Formula; Symmetry; Method; Remark; Result
CsLiZrF6; P312, trigonal; BEEF-vdW; -; harmonic average of the effective mass of holes over crystal directions 2.812 mₑ
Cu2InAlS4; I-42m, tetragonal; vdW-DF3-opt1; -; harmonic average of the effective mass of holes over crystal directions 0.355 mₑ
KVCl6; Imm2, orthorhombic; DFT (r2SCAN); doubtful; harmonic average of the effective mass of holes over crystal directions 1.524 mₑ
BaSrInGaO5; Cm, monoclinic; DFT-PBEsol; doubtful; harmonic average of the effective mass of holes over crystal directions 0.712 mₑ
Li4Al3GaSe8; I-4m2; DFT (r2SCAN); doubtful; harmonic average of the effective mass of holes over crystal directions 1.032 mₑ
sodium metathioantimonite (NaSbS2); C2/m, monoclinic; PBEsol+D3; doubtful; harmonic average of the effective mass of holes over crystal directions 0.755 mₑ
NaLa2TlSe2S2; P2/m; DFT-PBEsol; -; "harmonic average of the effective mass of holes over crystal directions 0.327 mₑ; isotropic shear modulus μ (Hill approximation) 21.28 GPa; polycrystalline Young's modulus (Hill) 54.25 GPa; highest zone-center phonon frequency of the computed cell 231.4 cm⁻¹; mixing energy relative to NaLa2TlSe4 and NaLa2TlS4 in the P2/m structure 9.261 meV/atom; Hill-averaged Poisson ratio 0.275"
Ge2ZnO2Br2; P-1, triclinic; r2SCAN+rVV10; doubtful; harmonic average of the effective mass of holes over crystal directions 1.111 mₑ
MgAlGaSe2Te2; C2; DFT (LDA); -; "harmonic average of the effective mass of holes over crystal directions 0.293 mₑ; mixing energy relative to MgGa2Se2Te2 and MgAl2Se2Te2 in the C2 structure 1.980 meV/atom"
Sr12Si3GeO4; Pm, monoclinic; DFT (r2SCAN); -; "harmonic average of the effective mass of holes over crystal directions 0.205 mₑ; mixing energy relative to Sr3SiO and Sr3GeO in the Pnma structure 0.016 meV/atom"
TaNb3N4O4; C2, monoclinic; DFT (r2SCAN); -; "harmonic average of the effective mass of holes over crystal directions 0.539 mₑ; isotropic shear modulus μ (Hill approximation) 66.33 GPa; polycrystalline Young's modulus (Hill) 179.5 GPa; mixing energy relative to TaNO and NbNO in the I41md structure 0.101 meV/atom; Hill-averaged Poisson ratio 0.353; polycrystalline longitudinal elastic wave velocity vl 6.925 km/s"
Bi5SbS9; Cm, monoclinic; r2SCAN+D4; -; harmonic average of the effective mass of holes over crystal directions 0.831 mₑ